Simulation summary

Formula; Space group; System; Theory; Result
IrPt5; P4/mmm; -; GGA-PBEsol; "density of states within about 0.4 eV of the Fermi level 1.412 states/eV per atom; highest zone-centre vibration of the computed cell 195.4 cm⁻¹"
Ru2Si; Fm-3m; -; rev-vdW-DF2; volume 15 Å³ per atom
W3Ge4; I4/mmm; -; HSE06; calculated band gap 0.0 eV
Ta3NbCo4Ge4; P-43m; +0.5% axial strain in the [110] direction; HSE12; volume 15 Å³ per atom